DFT results

crystal, case, method, C-H distance in the transition state (breaking bond) [Å], magnitude of the transition state's imaginary frequency (rigid slab) [cm-1], net Bader charge on the adsorbate in the transition state [e], zero-point correction to the forward barrier [eV]
reaction Rh(acac)(CO)2* → Rh(CH3C(O)CHC(CH2)O)(CO)2* + H* on Rh(211) precovered with 1.7 acac per nm², "1.78 nm² cell, acac: acetylacetonate", rev-vdW-DF2, 1.64, 560, -0.88, -0.25
reaction IrCp(CO)2* → Ir(cyclo[CCHCHCHCH])(CO)2* + H* on Ir(211) precovered with 5.5 H per nm², 1.82 nm² cell, rev-vdW-DF2, 1.59, 827, -0.15, -0.16
CH3C(CH)O* → CH2C(CH)O* + H* on Al/Ru-terminated RuAl(110), -, rev-vdW-DF2, 1.44, 770, -1.21, -0.15